DFT results

* Ge (P43212), (001) surface, 8.8 Å film, hydrogen-capped: GGA-PBEsol distance between the film's outermost nuclei other than H 7.245 Å, shortest distance between two atoms other than H 2.421 Å
* silicon(001) slab, 16.3 Å thick hydrogen-passivated film: GGA-PBEsol distance between the film's outermost nuclei other than H 14.90 Å, shortest distance between two atoms other than H 2.342 Å
* SiGe (P63/mmc), (0001) surface, 6.4 Å film, hydrogen-capped: GGA-PBEsol distance between the film's outermost nuclei other than H 3.886 Å, shortest distance between two atoms other than H 2.341 Å
* ordered Sn0.5Ge0.5(11-20) slab (P3m1), 6.5 Å thick hydrogen-passivated film: GGA-PBEsol distance between the film's outermost nuclei other than H 4.639 Å, shortest distance between two atoms other than H 2.462 Å
* SnSi2Ge3(11-20) slab (P3m1), 8.1 Å thick hydrogen-passivated film: GGA-PBEsol distance between the film's outermost nuclei other than H 6.452 Å, shortest distance between two atoms other than H 2.391 Å
* 2H-silicon carbide(10-10) slab (P6_3mc), 13.3 Å thick hydrogen-passivated film: GGA-PBEsol distance between the film's outermost nuclei other than H 11.53 Å, shortest distance between two atoms other than H 1.876 Å